| compound | symmetry | method | remark | Sn₂Te₃–Sn₂S₃ mixing energy (R3̄m endmembers as reference) [meV atom⁻¹] |
|---|---|---|---|---|
| Sn₆Te₇S₂ | P1, #1 | PET-OMAD-S (machine-learned potential) | doubtful: it includes the strain energy of another functional's geometry | 21.43 |